Calculated properties

gaseous Te(NEtMe)2 (name: bis(ethylmethylamido)tellurium) was studied in CCSD(T)//ωB97X-D3(BJ) (remark: not checked against measurements; the ion is at best metastable), where its IP_ad equals 7.03 eV. Within r2SCAN+rVV10, the reaction Ge-Se + HF → Ge-F + H-Se of one molecule with one Ge-Se bond in amorphous GeSe2 network (at one 2.38 Å bond picked as typical, with the attacked Ge bonded to 4 Se, and the leaving Se to 2 Ge at an angle of 80° to the bond) (remark: barely checked against measurements; a learned potential made the glass; probably about 0.2 eV too low, to judge by coupled cluster on molecules) is found to have a reaction barrier measured from the free molecule and the empty glass of 0.92 eV and an E_a (from the molecule's lowest state next to the bond) of 1.29 eV. Nb on Hf's site next to S on O's site in monoclinic HfO2 [P21/c] (charge 0, spin 1/2, on the O site with 3 Hf at a mean 2.08 Å, about C1 symmetry, nucleus: Hf with 7 O at 2.04 to 2.25 Å, 3.35 Å from the atom with the most spin) was studied in HSE06, where its spin density integrated over the atom's Voronoi cell equals 0.005 electrons and its d-projected spin magnetization within the atom's PAW sphere equals 0.004 electrons. Within r²SCAN, a pair made of a N atom occupying an O lattice site and an O-site vacancy in cubic scandium sesquioxide (in its lowest form at each charge) (remark: not checked against measurements) is found to have a lowest eigenvalue of the elastic dipole tensor in charge state -1, with the Fermi level at the VBM (positive for lattice expansion) of 2.9 eV, an elastic dipole P_mid (intermediate eigenvalue, positive for outward expansion of the crystal), charge -1, E_F = VBM of 3.4 eV and a maximum eigenvalue of the elastic dipole tensor P_ij for q = -1 and E_F = E_VBM (positive = expansive) of 5.0 eV. A knocked-on silicon atom in disilicon dinitride oxide (sinoite structure, axes c < b < a, bonded to 3 N and 1 O, 200-atom cell at 0 K, kicked about 3° off [100], 59° from pointing at a bonded neighbour, on a line that passes 1.5 Å from the N atom 0.9 Å ahead, one trajectory after a recoil of 51.4 eV) was studied in r2SCAN molecular dynamics, where its distance of the primary knock-on atom (PKA) from its initial position at 36.26 fs equals 4.84 Å, its distance of the primary knock-on atom (PKA) from its initial position at 55.27 fs equals 4.74 Å, its distance of the primary knock-on atom (PKA) from its initial position at 83.15 fs equals 4.68 Å, its distance of the primary knock-on atom (PKA) from its initial position at 123.01 fs equals 4.44 Å, its distance of the primary knock-on atom (PKA) from its initial position at 184.8 fs equals 4.77 Å and its distance of the primary knock-on atom (PKA) from its initial position at 276.53 fs equals 5.31 Å. Within RPBE//rev-vdW-DF2, SiHSiH adsorbed on the Ir (100) facet (remark: the same calculation in rev-vdW-DF2 missed its lab check; some starts fell apart, so it may be short-lived) is found to have a formation energy referenced to gas-phase SiH4 and H2 of -2.74 eV. Within DD-r2SCAN, interstitial H in zinc-blende boron nitride (net spin 1 μB at charge 0 and 0 μB at charge -1, in a metastable form at charge 0) (remark: from an extrapolated curve; such barriers missed their lab check, and real ones can be far lower) is found to have a classical hole-capture energy barrier from the crossing of the configuration-coordinate curves, initial charge -1 of 1.67 eV. a Pca2_1 HfO2(001) ferroelectric capacitor with Co-terminated CoSi2(001) electrodes under short-circuit boundary conditions (8 cation planes thick, fluorite-type CoSi2 strained to fit the film, abrupt single-domain model, polarization counted from cubic fluorite) was studied in PBEsol in Quantum ESPRESSO on r2SCAN+rVV10 geometries (remark: the same calculation in HSE06 missed its lab check; the electrode is strained by up to 5.6%), where its hole barrier height for polarization directed toward the interface equals 1.36 eV. Within r²SCAN, F on O's site next to Y on Hf's site in HfZrO4 [Pc] (an ordered alloy, in its lowest form at each charge) (remark: its two charges lie on unlike sites or axes; one charge would lose its carrier to a band; not checked against measurements) is found to have a transition level (0/2-) above E_v of 4.54 eV, a pressure coefficient of the energy separation from the VBM up to the (0/-2) level of 15 meV/GPa and a shift per unit pressure of the (0/-2) trap depth measured from the conduction band edge, E_C − E_T of -2 meV/GPa. Within HSE06 on r2SCAN geometries, an O atom (bonded to 2 In and 1 Zn; to 2 In and 2 Zn without the defect; 2.89 Å from the defect) at an O vacancy holding two H (charge 0; as two H on metals; the missing O was bonded to 2 In and 2 Zn; nearest metals In at 2.1 Å, Zn at 2.3 Å, In at 2.4 Å, Zn at 2.6 Å and Zn at 3.7 Å) in amorphous In-Ga-Zn-O (In:Ga:Zn = 5:1:3) (remark: such values missed their lab check; a learned potential made the glass) is found to have a nuclear quadrupole coupling constant C_Q of ¹⁷O of 5.01 MHz. Within RPBE//rev-vdW-DF2, the ring cyclo[C(CH3)CH(SiI2)CHCHCH] going to MeCp plus SiI2, all adsorbed, on the Sc/Si-terminated ScSi(010) facet (axes c < a < b) (remark: a reactant or product has no intact minimum) is found to have an activation barrier relative to the adsorbed reactant of 0.24 eV. Within LAK on r2SCAN geometries, an O atom (bonded to 4 Zn; 3.14 Å from the defect) at an O vacancy holding two H (charge 0; as two H on metals; the missing O was bonded to 1 Ga and 3 Zn; nearest metals Ga at 1.8 Å, Zn at 2.0 Å, Zn at 2.7 Å, Zn at 2.8 Å and Zn at 3.1 Å) in amorphous oxide of Ga and Zn in the atomic ratio 1:5 (remark: such values missed their lab check; a learned potential made the glass) is found to have a nuclear quadrupole coupling constant C_Q of ¹⁷O of 1.45 MHz. Solute Ti atoms in Ru2Al3 [No. 139] (rich limits set by the pure elements or spontaneous vacancies, ignoring other compounds) was studied in r²SCAN (remark: this method missed its lab check; this route is in doubt), where its equilibrium activation energy for diffusion by the Ru vacancy mechanism, relative to its most stable site (Ru-rich limit) equals 8.50 eV, its Ru-rich equilibrium activation enthalpy of diffusion via V_Al, with its most stable site as the zero of energy equals 3.06 eV, its Al-rich equilibrium activation enthalpy of diffusion via V_Ru, with its most stable site as the zero of energy equals 3.83 eV and its equilibrium activation energy for diffusion by the Al vacancy mechanism, relative to its most stable site (Al-rich limit) equals 4.78 eV. Within HSE06, a regular Si-Si bond with added O near the interface of Si4O5N2 on Si(001) (0.1 Å into the amorphous Si4O5N2 from interface 2) (remark: one site in one model; this method missed its lab check) is found to have a 29Si isotropic hyperfine interaction at the main spin-bearing atom, charge state +1 of -315.5 MHz. Within HSE06, a pair made of an Al atom occupying a Ga lattice site and a B atom occupying a Ga lattice site in gallium mononitride (charge +1, spin 1/2, about Cs symmetry, nucleus: Ga with 4 N at 1.93 to 2.05 Å, 5.23 Å from the atom with the most spin, mean of 2 alike) (remark: the isotropic part lacks core polarization) is found to have a gallium-69 contact hyperfine constant of -6.88 MHz and a ⁶⁹Ga anisotropic hyperfine parameter b (A∥ = a + 2b) of 0.96 MHz. Within ωB97X-D3(BJ), the transition state for formation of RuO(SiCl3)F3 and HF from RuOF4 and SiHCl3 by homogeneous vapor-phase silylation (singlet path) is found to have an imaginary frequency ν‡ (absolute value) of 1275 cm^-1, a Ru–H bond length (additional bond between the reactants) of 1.73 Å, an order of the additional ruthenium-hydrogen bond between the two reacting species from Mayer analysis of 0.31 and a q_Hirshfeld (first reactant fragment) of -0.25 e.